We ran WC on RbLi2YCl6 (space group #148) (shear strain of +3.6% between the [0001] and [1-100] directions) and found that its calculated minimum direct band gap is 5.310 eV.

When ScBSe3 (space group R-3c) is calculated with DFT-PBEsol, the calculated minimum direct band gap is 1.427 eV.